First-principles data

Calculations on C4H10F4SiS2 [P21/c] (on the lattice of C4H10F4GeS2) with rVV10 (remark: doubtful: the cell isn't fully relaxed) yield an electron effective mass of 1.41 m_e. With DFT (r2SCAN), we obtain for a nanosheet of ScGeBiTe$_4$ an electron effective mass of 0.52 m_e.